## monoclinic C₂Hf₃O (C2/m)
r2SCAN results
net moment: 0.0 μB per atom

## triclinic BaGeO₃ (P-1)
r2SCAN results
energy of formation: -2.5 eV per atom

## V3(P2O7)2 (P21/c)
r2SCAN+U, with independent particles results
film's extinction coefficient k at 365 nm: 0.19
film's refractive index n at 365 nm: 1.89

## Mg3TeSe2 (Cc)
r2SCAN results
energy of formation: -1.3 eV per atom

## CrVO4-type O₄PV, temperature: 300
Boltzmann equation in the hybrid HSE06 results
mean width of the phonons, as a share of their frequency, at 300 K by the Boltzmann equation in HSE06: 0.91 %
share of the lattice thermal conductivity that is tunnelling between modes at 300 K by the Boltzmann equation in HSE06: 1.13 %

## tetragonal Al₂BeS₄ (I-42m)
r2SCAN results
density: 2.36 g/cm³
energy above competing phases: -12 meV/atom
cohesive energy: 4.51 eV/atom

## CdSiN2 (Pna21), bands: hse06, direction: fastest, kelvin: 300, field: 100, length: 50, height: 1.46
ensemble Monte Carlo (on r2SCAN's valleys corrected by HSE06, with an input set by hand) results
remark: with an input chosen by hand
drift velocity of electrons at 100 kV/cm: 1.48 10⁷ cm/s
mean energy of electrons at 100 kV/cm: 0.075 eV
mean velocity of electrons over their first 50 nm at 100 kV/cm: 1.37 10⁷ cm/s
electron mobility along the field by Monte Carlo: 350 cm²/(V s)

## monoclinic AlCaO₆SiY (Pc)
r2SCAN results
density: 4.79 g/cm³
energy above competing phases: 115 meV/atom
cohesive energy: 6.51 eV/atom